GGA-PBEsol run on antipolar Pbca phase of ZrO₂ with Mg substituted on 3.12% of the cation sites and 1.56% of the O sites vacant for charge compensation, clamped to the polar phase's (111) plane at +2% biaxial strain, in its own lowest orientation, one quasi-random Zr31MgO63 cell (remark: not checked against measurements) finished: calculated band gap (counting any defect levels) = 3.5 eV
r2SCAN+rVV10 run on tetragonal HfO₂:Ge (P42/nmc, Ge at 18.8% of cations), stress-free, one quasi-random Hf26Ge6O64 cell (remark: not checked against measurements; the tetragonal cell is distorted, and is tetragonal only on average) finished: calculated band gap (counting any defect levels) = 4.3 eV
HSE run on polar orthorhombic (Pca21) HfO₂ with Y on 3.12% of the cation sites and Nb on 3.12% of the cation sites, stress-free, one quasi-random Hf30YNbO64 cell (remark: not checked against measurements) finished: calculated band gap (counting any defect levels) = 4.8 eV
HSE06 on r2SCAN+rVV10 geometries run on monoclinic P21/c Hf₀.₅Zr₀.₅O₂ with 9.38% cation-site Ba doping and 4.69% of O sites vacant for charge compensation, stress-free, one quasi-random Zr15Hf14Ba3O61 cell (remark: not checked against measurements) finished: calculated band gap (counting any defect levels) = 5.2 eV
HSE06 on r2SCAN+rVV10 geometries run on 180°-twisted SnSe₂ bilayer with AbC AcB stacking, under a vertical pressure of 1 GPa, sites lettered from the bottom, anions in capitals (remark: not checked against measurements) finished: calculated band gap = 1.3 eV
HSE run on Ba+Nb co-substituted ZrO₂ with the tetragonal P42/nmc structure (cation-site fractions: 3.12% Ba, 6.25% Nb), stress-free, one quasi-random Zr29Nb2BaO64 cell (remark: not checked against measurements; the tetragonal cell is distorted, and is tetragonal only on average) finished: calculated band gap (counting any defect levels) = 4.9 eV
HSE06 on r2SCAN+rVV10 geometries run on ZrO₂, polar orthorhombic phase (Pca21), (001) film at +2% biaxial strain, uniform polarization reversal with the polar and spacer layers swapping roles finished: calculated band gap (at the transition state) = 5.8 eV
GGA-PBEsol run on polar orthorhombic (Pca21) Hf0.25Zr0.75O2 with Y on 12.5% of the cation sites and compensating vacancies on 3.12% of the O sites, stress-free, one quasi-random Zr21Hf7Y4O62 cell (remark: not checked against measurements; a more distorted form of the stress-free polar phase is lower) finished: calculated band gap (counting any defect levels) = 3.6 eV
HSE run on polar orthorhombic (Pca21) ZrO₂ with Ni on 3.12% of the cation sites and compensating vacancies on 1.56% of the O sites, stress-free, one quasi-random Zr31NiO63 cell (remark: not checked against measurements) finished: calculated band gap (counting any defect levels) = 4.5 eV
GGA-PBEsol run on Ga-doped rutile TiO₂ with 2 Ga replacing Ti and 2 interstitial Li per 8 formula units, lowest arrangement found, stress-free, space group C2 (remark: not checked against measurements; functionals give different forms of the rutile cell) finished: calculated band gap = 2.6 eV
HSE06 on r2SCAN+rVV10 geometries run on t-ZrO₂:Y (P42/nmc) with 6.25% Y on the cation sublattice and 1.56% charge-compensating V_O on the O sublattice, clamped to the polar phase's (001) plane at +1% biaxial strain, in its own lowest orientation, one quasi-random Zr30Y2O63 cell (remark: not checked against measurements) finished: calculated band gap (counting any defect levels) = 5.5 eV
DD-PBE0 on r2SCAN+rVV10 geometries run on perovskite SrTiO₃/SrSnO₃ (111) superlattice, 2 and 2 cation planes in turn, stress-free, space group Pc (remark: not checked against measurements) finished: calculated band gap = 4.6 eV
HSE06 on r2SCAN+rVV10 geometries run on HfO₂, polar orthorhombic phase (Pca21), clamped to the polar phase's (011) plane at +3% biaxial strain, in its own lowest orientation (remark: not checked against measurements) finished: calculated band gap = 6.1 eV
HSE06 on r2SCAN+rVV10 geometries run on B-doped layered hexagonal GaN (2.08% of cation sites, layers held flat), stress-free, one quasi-random Ga47BN48 cell (remark: this method missed its lab check) finished: calculated band gap (counting any defect levels) = 2.8 eV
DFT-LDA run on GaN (wurtzite), Ca content 25% and Si content 25% of cation sites, stress-free, one quasi-random Ga24Ca12Si12N48 cell (remark: the same calculation in HSE06 missed its lab check) finished: calculated band gap (counting any defect levels) = 1.6 eV
HSE06 on r2SCAN+rVV10 geometries run on polar orthorhombic (Pca21) ZrO2 with Ce on 6.25% of the cation sites, clamped to the polar phase's (001) plane at +1% biaxial strain, in its own lowest orientation, one quasi-random Zr30Ce2O64 cell (remark: not checked against measurements) finished: calculated band gap (counting any defect levels) = 4.0 eV